Simulation summary

Within r²SCAN+rVV10, Cs2ZrSe3 [Cmcm] is found to have a formation energy of -1.6 eV per atom.
Ni2In-type strontium hydride was studied in HSE06, where its formation energy equals -0.6 eV per atom. Measurements on SrH2 (Pnma) find a formation enthalpy of -180.5 kJ/mol (298 K).
ZrNbGa [I4/mmm] was studied in PBEsol, where its formation energy equals -0.5 eV per atom.
Within r²SCAN+rVV10, TlLuS2 [R-3m] is found to have a formation energy of -1.7 eV per atom.
Within r²SCAN+rVV10, CaLa3ON3 [I-43m] is found to have a formation energy of -2.0 eV per atom.
Within HSE06, MgZnO2 [P4/mmm] is found to have a formation energy of -2.1 eV per atom.
CsTaOF4 [C2/m] was studied in r2SCAN, where its formation energy equals -3.4 eV per atom.
Within HSE06, Y3InSb4O16 [P2] is found to have a formation energy of -2.2 eV per atom.
ThMn2Al2Si [Cmmm] was studied in r2SCAN, where its formation energy equals -0.4 eV per atom.
Within r2SCAN, MoTc2B4C [P3m1] is found to have a formation energy of -0.3 eV per atom.
AgGa2SbTe2 [Cmc21] was studied in HSE06+D3, where its formation energy equals -0.2 eV per atom.
Within r2SCAN, Y3Ru2Ge3 [Cmcm] is found to have a formation energy of -0.8 eV per atom.
Tl2ZnBr4 [Pnma] was studied in r²SCAN+rVV10, where its formation energy equals -1.0 eV per atom.
Within HSE06, Li2GePo3 [Cmc21] is found to have a formation energy of -0.4 eV per atom.
Within vdW-DF3-opt2, Hg2P2Se6 [C2/m] is found to have a formation energy of -0.1 eV per atom.
Within r²SCAN+rVV10, indium selenide chloride [Pmn21] is found to have a formation energy of -1.0 eV per atom.
Within r2SCAN, KZnVO4 [Cc] is found to have a formation energy of -2.3 eV per atom.
Within r2SCAN, La2Cu [I4/mmm] is found to have a formation energy of -0.1 eV per atom.
Within r2SCAN, Zn2GaSbN4 [Pc] is found to have a formation energy of -0.2 eV per atom.
Within r²SCAN+rVV10, ilmenite sodium antimonate [R-3] is found to have a formation energy of -1.8 eV per atom.
Cs2Sn2O3 [Pmmn] was studied in r²SCAN+rVV10, where its formation energy equals -1.6 eV per atom.
WBeB [P63/mmc] was studied in r2SCAN, where its formation energy equals -0.3 eV per atom.
MgBe2Cl6 [C2] was studied in r²SCAN+rVV10, where its formation energy equals -1.8 eV per atom.
half-Heusler ZrRuTe was studied in r2SCAN, where its formation energy equals -0.8 eV per atom.